Computed values

With rev-vdW-DF2//r2SCAN+rVV10, we obtain for the reaction [C8H17S]* + HfCp(NMe2)3 → NMe2* + [C8H17S]Hf(C5H5)(NMe2)2 (HfCp(NMe2)3 = (cyclopentadienyl)tris(dimethylamido)hafnium) at a full inhibitor layer of 1-octanethiol (bound by OctSH + OH* → C8H17S* + H2O; 4.2 per nm²), less one molecule per cell, on amorphous HfO2 with 6.7 OH/nm² (1.19 nm² cell) (remark: not checked against measurements; from a constrained structure, not a true saddle; one patch of a glass that a learned potential made) a transition-state energy referenced to the reactants at infinite separation of 0.60 eV and an Ea from the adsorbed state of 1.37 eV.